## amorphous Al2O3 with 7.2 OH per nm², reaction O-H* + InMe3 → O-InMe2* + CH4 (InMe3 = trimethylindium) at a full inhibitor layer of (dimethylamino)trimethylsilane (bound by SiMe3(NMe2) + H* → SiC3H9* + C2H7N; 2.7 per nm²), 1.11 nm² cell, gas at 10 Pa
transition-state theory on r²SCAN+rVV10 results
remark: not checked against measurements; from a constrained structure, not a true saddle; one patch of a glass that a learned potential made; the separated products may be too high; the slab has a lower form; with estimated vibrations
log10 of the net rate per site in s⁻¹ at 150 °C, ignoring competing reactions: -3.9
log10 of the net rate per site in s⁻¹ at 250 °C, ignoring competing reactions: -3.3
log10 of the net rate per site in s⁻¹ at 350 °C, ignoring competing reactions: -2.9

## bare W(110) surface, reaction HfCl4 → HfCl3* + Cl* at a full inhibitor layer of imidazole (bound by imidazole → C3H3N2* + ½ H2; 6.1 per nm²), A = 1.48 nm², P = 10 Pa
transition-state theory on rev-vdW-DF2//r²SCAN+rVV10 results
remark: not checked against measurements; the inhibitors move aside, over an unknown barrier; the product can fall back, so it assumes a further step that takes 1 s; with estimated vibrations
log10 of the net rate per site in s⁻¹ at 150 °C, ignoring competing reactions: -22.7
log10 of the net rate per site in s⁻¹ at 250 °C, ignoring competing reactions: -21.0
log10 of the net rate per site in s⁻¹ at 350 °C, ignoring competing reactions: -19.8

## α-cristobalite SiO2(101) with 4.9 Si-H per nm², Mo(CO)6 adsorbed, 1.63 nm² cell, gas at 10 Pa
transition-state theory on optB88-vdW//r²SCAN+rVV10 results
remark: not checked against measurements
log10 θ_mol,eq (fractional, non-reactive) at 250 °C: -8.4

## (110) face of silicon in which every outermost atom carries one hydrogen atom, reaction Si-H* + MoOCl4 → Si-Cl* + MoHOCl3, surface cell area 1.25 nm²
HSE06-D3(BJ)//r²SCAN+rVV10 with a ωB97M-V cluster correction results
remark: not checked against measurements; the gaseous product is hardly bound there
reaction energy before product desorption, relative to the separated reactants: -0.48 eV

## bare Cu(111) surface, bis(ethylcyclopentadienyl)ruthenium adsorbed on a full inhibitor layer of p-toluidine (bound by toluidine → C7H8N* + ½ H2; 4.0 per nm²), surface cell area 1.48 nm²
transition-state theory on r²SCAN+rVV10 results
remark: not checked against measurements; with estimated vibrations
log10 of the rate coefficient for molecular desorption in s⁻¹ at 150 °C: 12.0

## model native oxide of W: a-WO3, 4.1 OH nm⁻², reaction O-H* + MoCl5 → O-MoCl4* + HCl at a full inhibitor layer of trimethoxy(propyl)silane (bound by Si(nPr)(OMe)3 + H* → SiC5H13O2* + CH4O; 2.0 per nm²), A = 1.46 nm², P = 10 Pa
transition-state theory on rev-vdW-DF2//r²SCAN+rVV10 results
remark: not checked against measurements; a surface atom is drawn up, over an unknown barrier; one patch of a glass that a learned potential made; with estimated vibrations
Ea,des of the gaseous product at 400 °C (Arrhenius): 0.59 eV
log10[k_des(product) (s⁻¹)] at 400 °C: 10.3

## OH-terminated amorphous InGaZnO4 (6.9 OH nm⁻²), reaction HfCp(NMe2)3 → Hf(C5H5)(NMe2)2* + NMe2* (with further changes of bonds; HfCp(NMe2)3 = (cyclopentadienyl)tris(dimethylamido)hafnium), A = 1.16 nm², P = 10 Pa
transition-state theory on ωB97M-V//r²SCAN+rVV10 results
remark: r2SCAN+rVV10 missed its lab check on sticking probabilities; a lower path may exist; crowded by its periodic images; one patch of a glass that a learned potential made; other bonds change too; the product can fall back, so it assumes a further step that takes 1 s; the slab has a lower form; with estimated vibrations
log10 of the net rate per site in s⁻¹ at 150 °C, ignoring competing reactions: -14.1
log10 of the net rate per site in s⁻¹ at 250 °C, ignoring competing reactions: -11.4
log10 of the net rate per site in s⁻¹ at 350 °C, ignoring competing reactions: -9.5
log10 of the net rate per site in s⁻¹ at 450 °C, ignoring competing reactions: -9.4

## bare Mo(110) surface, reaction [C4H9S]* + InCp → C5H5* + [C4H9S]In (InCp = (cyclopentadienyl)indium) at a full inhibitor layer of butanethiol (bound by BuSH → C4H9S* + ½ H2; 5.9 per nm²), surface cell area 1.54 nm²
rev-vdW-DF2//r²SCAN+rVV10 results
remark: not checked against measurements; a higher saddle may lie on the way; an unconfirmed saddle
transition-state energy relative to the separated reactants: 2.13 eV
activation energy from the adsorbed state: 2.38 eV

## bare Ru(0001) surface, reaction Hf(NMe2)4 → Hf(NMe2)3* + NMe2* (Hf(NMe2)4 = tetrakis(dimethylamido)hafnium) at a full inhibitor layer of p-toluidine (bound by toluidine → C7H8N* + ½ H2; 1.9 per nm²), surface cell area 1.57 nm²
optB88-vdW//r²SCAN+rVV10 results
remark: not checked against measurements; from a constrained structure, not a true saddle; the inhibitors move aside, over an unknown barrier
transition-state energy relative to the separated reactants: 0.61 eV
activation energy from the adsorbed state: 1.63 eV
ΔETS, inhibited minus uninhibited surface, each at its best site: 3.17 eV

## bare tetragonal W2N(001), of the β-Mo2N type versus amorphous SiO2 with 4.1 OH per nm², initial uptake of HfCl4 with no inhibitor, p_precursor = 10 Pa
transition-state theory on r²SCAN+rVV10 (no better than guessing on published processes) results
remark: this method missed its lab check on sticking probabilities; first steps on ideal surfaces, not a film's selectivity; one patch of a glass that a learned potential made; the slab has a lower form; this approach missed its lab check on selectivity; uptake on W2N(001) may be too high
log₁₀(r(W2N(001))/r(SiO2)), T = 150 °C: 0.0
log₁₀(r(W2N(001))/r(SiO2)), T = 250 °C: 0.0
log₁₀(r(W2N(001))/r(SiO2)), T = 350 °C: 0.0

## hydroxylated monoclinic HfO2(-111), with 2.3 terminal OH and 2.3 bridging OH per nm², reaction O-H* + Ru(EtCp)2 → O-Ru(EtCp)* + EtCpH (Ru(EtCp)2 = bis(ethylcyclopentadienyl)ruthenium), 1.31 nm² cell
r²SCAN+rVV10 results
remark: this method missed its lab check on barriers
activation energy from the adsorbed state: 2.06 eV
transition-state energy relative to the separated reactants: 0.92 eV

## Cl/NH-terminated β-Si3N4(0001) (6.0 Cl nm⁻², 6.0 NH nm⁻²), reaction HfCl4 → HfCl4 (which only trades Cl with the surface, and is left with no bond to it), surface cell area 1.50 nm²
rev-vdW-DF2//r²SCAN+rVV10 results
remark: r2SCAN+rVV10 missed its lab check on barriers
activation energy from the adsorbed state: 1.59 eV
transition-state energy relative to the separated reactants: 1.30 eV

## bare Pt(111) surface, reaction C6H15O3Si* → C6H14O3Si + H* at a full inhibitor layer of trimethoxy(propyl)silane (bound by Si(nPr)(OMe)3 → SiC6H15O3* + ½ H2; 1.8 per nm²), surface cell area 1.67 nm²
transition-state theory on optB88-vdW//r²SCAN+rVV10 results
remark: r2SCAN+rVV10 missed its lab check on layers' densities and losses
Arrhenius activation energy of the forward reaction at 250 °C: 0.68 eV
250 °C rate constant in the forward direction, as log10(k/s⁻¹): 7.3
log10 kr (reverse reaction, kr in s⁻¹) at 250 °C: 9.9
Ea,des of the gaseous product at 250 °C (Arrhenius): 1.49 eV
log10[k_des(product) (s⁻¹)] at 250 °C: 6.1

## pair of bare Ru(0001) and, as its reference, amorphous SiO2 with 4.1 OH/nm², initial uptake of bis(N,N'-diisopropylacetamidinato)cobalt with no inhibitor, p_precursor = 10 Pa
transition-state theory on optB88-vdW//r²SCAN+rVV10 (no better than guessing on published processes) results
remark: r2SCAN+rVV10 missed its lab check on sticking probabilities; first steps on ideal surfaces, not a film's selectivity; one patch of a glass that a learned potential made; the slab has a lower form; this approach missed its lab check on selectivity; uptake on Ru(0001) may be too high; uptake on SiO2 is rough
log10 of the uptake rate ratio of Ru(0001) to SiO2 at 150 °C: 0.0
log10 of the uptake rate ratio of Ru(0001) to SiO2 at 250 °C: 0.8
log10 of the uptake rate ratio of Ru(0001) to SiO2 at 350 °C: 2.4

## bare TiN(100), reaction Mo(cht)(CO)3 → Mo(cht)(CO)2* + CO* (Mo(cht)(CO)3 = tricarbonyl(cycloheptatriene)molybdenum) at a full inhibitor layer of 3-hexyne (bound by hexyne → C6H9* + ½ H2; 2.8 per nm²), 1.78 nm² cell
optB88-vdW//r²SCAN+rVV10 results
remark: not checked against measurements; from a constrained structure, not a true saddle
transition-state energy relative to the separated reactants: 1.24 eV
activation energy from the adsorbed state: 2.02 eV
ΔETS, inhibited minus uninhibited surface, each at its best site: 2.08 eV

## bare NiAl(110), reaction [C4H9S]* + Ru(EtCp)2 → EtCp* + [C4H9S]Ru(EtCp) (Ru(EtCp)2 = bis(ethylcyclopentadienyl)ruthenium) at a full inhibitor layer of butanethiol (bound by BuSH → C4H9S* + ½ H2; 6.5 per nm²), 0.92 nm² cell
optB88-vdW//r²SCAN+rVV10 results
remark: not checked against measurements; a surface atom is drawn up, over an unknown barrier; an inhibitor lifts off the surface, over an unknown barrier; crowded by its periodic images; from a constrained structure, not a true saddle
activation energy from the adsorbed state: 4.45 eV

## (0001) facet of wurtzite-type ZnO bearing 5.6 bridging hydroxyl (OH) groups per square nanometer, HfCl4 adsorbed on a full inhibitor layer of aniline (bound by aniline + OH* → C6H6N* + H2O; 4.9 per nm²), surface cell area 1.44 nm²
HSE06-D3(BJ)//r²SCAN+rVV10 results
remark: not checked against measurements; the polar slab has an unscreened field
molecular adsorption energy (negative if bound): -0.54 eV

## wurtzite CoO(0001) with 5.7 bridging OH per nm² (a model of cobalt's native oxide), carrying the product of RuCp2 → C10H9Ru* + H* (by C-H scission, and then H2O leaves to the gas, taking the surface's OH with it), H2 adsorbed, 1.40 nm² cell, gas at 10 Pa
transition-state theory on r²SCAN+rVV10 results
remark: not checked against measurements; the precursor's own reaction is doubtful
log10 θ_mol,eq (fractional, non-reactive) at 250 °C: -7.6

## La2O3(0001) (hexagonal, hydroxylated, 10.0 OH/nm²), reaction Ru(dmbd)(CO)3 → RuC9H10O3* (in which the surface's O-H bond parts; Ru(dmbd)(CO)3 = tricarbonyl(2,3-dimethylbutadiene)ruthenium), A = 1.20 nm², P = 10 Pa
transition-state theory on HSE06-D3(BJ)//r²SCAN+rVV10 results
remark: r2SCAN+rVV10 missed its lab check on sticking probabilities; the product can fall back, so it assumes a further step that takes 1 s; the slab has a lower form; the surface has many forms, and lower ones may exist
log10 of the net rate per site in s⁻¹ at 150 °C, ignoring competing reactions: -0.1
log10 of the net rate per site in s⁻¹ at 250 °C, ignoring competing reactions: -3.2
log10 of the net rate per site in s⁻¹ at 350 °C, ignoring competing reactions: -5.4
log10 of the net rate per site in s⁻¹ at 450 °C, ignoring competing reactions: -6.9

## clean β-Mo2N-type tetragonal W2N(001), reaction MoO2Cl2 → MoO2Cl* + Cl* at a full inhibitor layer of (dimethylamino)trimethylsilane (bound by SiMe3(NMe2) → SiC5H14N* + ½ H2; 2.0 per nm²), A = 1.46 nm², P = 10 Pa
transition-state theory on optB88-vdW//r²SCAN+rVV10 results
remark: not checked against measurements; from a constrained structure, not a true saddle; its electronic state is in doubt; the slab has a lower form; with estimated vibrations
kB T² d ln k/dT for the reaction from the adsorbed state at 400 °C: 1.11 eV
base-10 logarithm of the unimolecular rate constant from the adsorbed state in s⁻¹ at 400 °C: 4.9
log10 kr (reverse reaction, kr in s⁻¹) at 400 °C: 5.4
log10(forward TOF / s⁻¹) at 400 °C, without the back reaction: 4.1

## bare Ir(111), MoCl5 adsorbed on a full inhibitor layer of aniline (bound by aniline → aniline*; 1.3 per nm²), 1.59 nm² cell
optB88-vdW//r²SCAN+rVV10 results
remark: not checked against measurements
molecular adsorption energy (negative if bound): -3.83 eV